{"compound": "Al4N2PAs", "space_group": "R3m", "method": "vdW-DF3-opt2", "theoretical band gap [eV]": 0.00}